Simulation summary

With r2SCAN with HSE06 band edges, we obtain for Gd_Hf in ZrHfO4 [Cmmm, no. 65] (remark: a further charge may be stable; this method missed its lab check) an upper limit of the stable charge-state range of 0.00 e and a lowest stable defect charge state of -1 e.
Calculations on an O atom (bonded to 2 In and 2 Zn; 3.94 Å from the defect) at interstitial H (charge -1; as H on metal; nearest metals In at 1.8 Å, Zn at 1.9 Å, In at 2.3 Å, Ga at 2.5 Å and Zn at 3.4 Å) in amorphous indium gallium zinc oxide with an atomic ratio of In:Ga:Zn = 5:1:3 with LAK on r2SCAN geometries (remark: such values missed their lab check; a learned potential made the glass; usually not the lowest form at this charge) yield a ¹⁷O QCC (C_Q) of -1.87 MHz.
Calculations on gaseous Ru(Me-amd)2⁻ (doublet, anion of: bis(N,N'-dimethylacetamidinato)ruthenium) with ωB97X-D3(BJ) (remark: more diffuse functions might bind the anion more) yield an E_ZPE of 7.070 eV.
Calculations on the reaction O-[C6H15Si]* + HfCp(NMe2)3 → O-Hf(C5H5)(NMe2)2* + [C6H15Si]NMe2 (HfCp(NMe2)3 = (cyclopentadienyl)tris(dimethylamido)hafnium) at a full inhibitor layer of butyl(dimethylamino)dimethylsilane (bound by SiMe2(nBu)(NMe2) + H* → SiC6H15* + C2H7N; 2.1 per nm²), less one molecule per cell, on amorphous SiO2 with 4.1 OH/nm² (simulation cell cross-section 1.45 nm²) with optB88-vdW//r2SCAN+rVV10 (remark: not checked against measurements; one patch of a glass that a learned potential made; the slab has a lower form) yield an E(adsorbed products) − E(separated reactants) of -0.31 eV.
With HSE06, we obtain for oxygen vacancy (V_O) close to the interface between amorphous SiO2 and amorphous InGaZnO4 (interface 1, depth 1.6 Å into a-SiO2, CN(Si) = 2, CN(Zn) = 1) (remark: one site in one model) a total spin magnetic moment (q = +2) of 0.00 Bohr magnetons and a shortest Si-Zn distance across the vacancy in charge state +2 of 2.85 Å.
Calculations on interstitial Cu in monoclinic HfO2 [P21/c] (charge 0, spin 1/2, about C1 symmetry, nucleus: Hf with 7 O at 2.04 to 2.29 Å, 4.29 Å from the atom with the most spin) with HSE06 (remark: this charge is never the stable one) yield a spin-up minus spin-down electron count in the atom's Voronoi cell of 0.018 electrons, a s-orbital spin population in the atom's PAW sphere of 0.001 electrons, a p-orbital spin population in the atom's PAW sphere of 0.001 electrons and an atomic d spin population ρ_d (PAW sphere) of 0.018 electrons.
Calculations on an In atom (bonded to 5 O at 2.05 to 2.25 Å) in amorphous indium gallium zinc oxide with an atomic ratio of In:Ga:Zn = 2:2:1 (defect-free, melt-quenched sample 1) with HSE06 on r2SCAN geometries (remark: such values missed their lab check, which had only other elements; a learned potential made the glass) yield a ¹¹⁵In nuclear quadrupole coupling constant (C_Q) of -235 MHz.
Calculations on adsorbed NH2 on bare Ta(110) (intact molecule, surface coverage 0.81 nm^-2) with r2SCAN+rVV10 yield a Q_Bader(adsorbate), net of -0.66 e, a ΔWF on adsorption of -0.38 eV and a magnitude of the net Hirshfeld spin moment on the adsorbate of 0.00 Bohr magnetons.
Calculations on a 5-layer stack of WSe2 in AbA BcB AbA BcB CaC stacking (atomic planes listed from the bottom, A/B/C for anions and a/b/c for cations) with optB86b-vdW (remark: not checked against measurements) yield a valence-band maximum (VBM) vs. vacuum above the slab of -5.115 eV and a conduction band edge with respect to the vacuum level above the slab of -4.031 eV.
With PBEsol, we obtain for Ti impurity at the (10-12) symmetric tilt boundary with [1-210] tilt axis in hexagonal close-packed Ru (one segregated atom for every 0.69 nm² of boundary) (remark: only its sign in r2SCAN was checked against measurements) a solute-induced change in the work of separation per solute atom in the Rice-Wang model, lowest-energy site on either fracture surface (negative = embrittling) of -0.26 eV.
With r²SCAN, we obtain for low-density a-InGaZnO4 containing one V_O, ρ = 5.24 g cm⁻³ (simulation cell of 168 atoms, sample ID 8) (remark: a learned potential made the glass; not checked against measurements; the RPA puts such levels lower in energy; corrected for the glass's own relaxation) a +2/0 transition level depth below the conduction band edge, from the global-minimum site of each charge state of -0.20 eV.
With RPBE on rescaled r2SCAN geometries, we obtain for a freestanding 0.61 nm thick membrane with (111) surface orientation, made of CoSi2 [Fm-3m, no. 225] (atomic layers: 6, termination: Si on Co (both surfaces), as-cut outer layer spacing: 0.77 Å, adsorbate: H (ordered, top surface), coverage: 8.2 atoms/nm²) (remark: this method missed its lab check on elements' work functions) a work function Φ averaged over both faces of 4.59 eV.